Computed values

| formula | system | theory | remark | result |
|---|---|---|---|---|
| otherwise H-covered Si(001)-2×1 with rebonded SB steps | reaction GeH4(g) → GeH3* + H* (dissociative adsorption) at the two atoms of the upper terrace's last dimer (bare Si and bare Si), 4.73 nm² cell | r2SCAN+rVV10 | - | zero-point correction to the activation barrier (from the adsorbed state) -0.02 eV; zero-point correction to the transition-state energy (relative to the separated reactants) 0.00 eV; zero-point correction to the adsorption energy before reaction 0.02 eV; zero-point correction to the reaction energy (from the separated reactants to the product) 0.05 eV |
| geminal-silanol-terminated α-quartz SiO2(0001) (9.7 OH nm⁻²) | etch step (*O)2SiF2 + MeOH(g) → (*O)SiF2(OCH3) + *OH (MeOH breaking the Si-O back bond), computational cell spanning 1.44 nm² in the surface plane | r2SCAN+rVV10 | - | highest occupied level of the slab (before the step, relative to vacuum) -8.17 eV; lowest unoccupied level of the slab (before the step, relative to vacuum) -1.95 eV; change in the cell's outward dipole (at the transition state, from the surface before the step) 0.26 e Å |
| Gd-substituted polar orthorhombic HfO2 with Gd on 6.25% of cation sites and 1.56% of the O sites vacant to compensate it | (001) film, -3% biaxial strain, one Hf30Gd2O63 SQS | r2SCAN+rVV10 | not checked against measurements | lattice constant a 5.093 Å; lattice constant b 4.885 Å; lattice constant c 5.183 Å |
| gaseous WCl(NH2) | name: amidochlorotungsten | ωB97M-V//ωB97X-D3(BJ) | not checked against measurements | anion vertical detachment energy 1.46 eV |